Simulation summary

compound; symmetry; system; method; remark; defect formation energy [eV]
K₂P₃; Fddd; neutral K-site vacancy (8-fold site), 40-atom cell, P-rich; BEEF-vdW; doubtful: it includes the strain energy of another functional's geometry; 0.6
Be₂MgN₂; P3̄m1; neutral Mg-site vacancy, 45-atom cell, from the pure elements; r²SCAN; -; 5.4